Calculations on Rh⁻ production from gas-phase RhCl by electron attachment with Cl atom loss with r2SCAN-D4//ωB97X-D3(BJ) (remark: not checked against measurements; an atom's spin-orbit lowering may be too small) yield a thermochemical threshold energy at 0 K of 2.56 eV.
Calculations on the gas-phase dissociative ionization e⁻ + Se(NEtMe)(OH) → Se(OH) + NEtMe⁺ (rearranged) + 2 e⁻ with r2SCAN-D4//ωB97X-D3(BJ) (remark: not checked against measurements) yield a thermochemical threshold energy at 0 K of 7.42 eV.